Formula; Symmetry; Functional; Cell volume per atom [A^3/atom]
lithium barium fluoride; Pm3̄m; PBE+D3; 13